Computed values

a freestanding (110)-oriented rutile TiO₂ (P42/mnm) film 6 cation layers thick (1 Si_Ti in a bare 2×1 cell of 38 Å², dopants in the first subsurface cation layer) was studied in PBEsol on r2SCAN+rVV10 geometries (remark: not checked against measurements), where its solution energy (taking up α-cristobalite and giving off rutile TiO2) equals 0.834 eV per Si and its doping-induced shift of the dopant-side vacuum level relative to the far-side vacuum level equals 0.09 eV. a free-standing (111) film of 6 cation layers cut from polar orthorhombic (Pca21) HfO2 (polar axis c, 1×2 cell, with 2 × (OH⁻ added on the positive face and H⁺ added on the negative face), doped with 1 Si for Hf per 90 Å² cell, dopants in the outermost cation layer at the polarization's negative face) was studied in r2SCAN on r2SCAN+rVV10 geometries (remark: not checked against measurements), where its ΔE_sol (reactant α-cristobalite, product m-HfO₂) equals 0.845 eV per Si. Within PBEsol on r2SCAN+rVV10 geometries, a freestanding (111)-oriented ZrO₂ thin film 6 cation layers thick, cut from the ferroelectric orthorhombic Pca2_1 phase (polar axis c, with 1 × (OH⁻ added on the positive face and H⁺ added on the negative face), doped with 1 Si for Zr per 46 Å² cell, dopants in the middle layers) (remark: not checked against measurements) is found to have a ΔE_sol (reactant α-cristobalite, product m-ZrO₂) of 1.985 eV per Si. Within one-shot HSE06 on r2SCAN+rVV10 orbitals and geometries, an unsupported (101) nanosheet comprising 6 cationic layers of t-Hf₀.₅Zr₀.₅O₂ (P42/nmc) (indexed on a 3.6 × 3.6 × 5.2 Å cell, Hf and Zr in alternate planes, with 2 H2O taken up on each face, doped with 1 Si for Hf per 45 Å² cell, dopants in the second cation layer at the face with the higher vacuum level before doping) (remark: not checked against measurements) is found to have a ΔE_sol (reactant α-cristobalite, product m-HfO₂) of 0.717 eV per Si.